DFT (r2SCAN) run on Pd4AgInSi [P4/mmm] finished: net spin moment = 0.00 μB per atom
r2SCAN+D4 run on ScTeI [P21/m] finished: DOS effective mass of electrons mde = 2.79 m_e, minimum energy separation to the next conduction band for states near the CBM = 0.00 eV, electron effective mass in the lightest direction = 0.88 m_e, maximum directional electron effective mass = 5.95 m_e, vertical energy gap from the conduction band edge to the next band up = 0.06 eV, m*_DOS,h = 1.21 m_e
DFT (r2SCAN) run on BiCaBa2P [P-6m2] finished: V/N = 38.0 Å^3/atom
DFT (r2SCAN) run on NaBO2 [P63/m] finished: E_form = -2.37 eV atom⁻¹; vs experiment: NaBO2 (R-3c): formation enthalpy = -977 kJ/mol, or -2.531 eV/atom (298 K)